Computed values

DFT (r2SCAN) predicts that tetragonal BaZn2N2 (I41/amd) has a density of 5.37 g/cm³, an energy above competing phases of 57 meV/atom and a cohesive energy of 3.29 eV/atom. r2SCAN+rVV10 predicts that monoclinic TlS (P21/c) has a formation energy of -0.3 eV/atom. When TlS (I4/mcm) is measured, the formation enthalpy is -52.72 kJ/mol, or -0.2732 eV/atom (298 K). r2SCAN+rVV10 predicts that orthorhombic NdInSb2 (Cmcm) has a formation energy of -0.8 eV/atom. r2SCAN+rVV10 gives LiEuSb (P-6m2) a largest atomic moment of 6.89 μB, a magnetisation of 1.02 T, a size of the spin polarisation at Fermi level of 100 % and a lead of parallel spins over the best other order of 9 meV per magnetic atom. DFT (r2SCAN) predicts that tetragonal CsNa2BP2 (I4/mmm) has a density of 2.54 g/cm³, an energy above competing phases of -18 meV/atom and a cohesive energy of 3.17 eV/atom. an optimally tuned hybrid (PBE-based, with a spin-orbit correction) gives Li2SrCa2O4 (R-3m) a computed excess of the least direct gap over the band gap, by the optimally tuned hybrid of 0.34 eV. DFT (r2SCAN) predicts that monoclinic Mo4SbAs3 (Pm) has a formation energy of -0.1 eV/atom. hybrid DFT (HSE06) gives 2-MnP4 (P-1) a computed band gap of 1.5 eV. In the lab, MnP4 (monoclinic 8-layer (8L), C2/c) shows a band gap of 0.28 eV (single crystal, thermal gap, twice the resistivity activation energy, resistivity vs temperature). r2SCAN+U predicts that monoclinic Na2Cd3Mo3F18 (C2) has a formation energy of -2.7 eV/atom. r2SCAN+U predicts that monoclinic Mn2FeO6 (P2) has a computed least direct gap of 0.98 eV. DFT (r2SCAN) gives rhombohedral LiCrTc2O6 (R3) a volume of 10 Å³/atom. r2SCAN+D3 predicts that trigonal Cs3Bi3O8 (P-3m1) has a magnetic moment of 0.0 μB/atom. DFT-PBE predicts that rutile IrO2 has a magnetic moment of 0.0 μB/atom. r2SCAN+rVV10 predicts that Tl2IBr (R-3m) has a volume of 39 Å³/atom. DFT (r2SCAN) predicts that Pd3US4 (Pm-3n) has a volume of 19 Å³/atom. DFT (r2SCAN) gives Lu5IrPb2 (Ima2) a volume of 26 Å³/atom.